Computed values

When CSe2 (Cmce) (at 3 GPa) is calculated with DFT (LDA), the computed band gap is 0.61 eV.
When RbBaSrO<sub>6</sub>Cl (R3m, No. 160) is calculated with GW (G0W0@PBE), the computed band gap is 3.21 eV.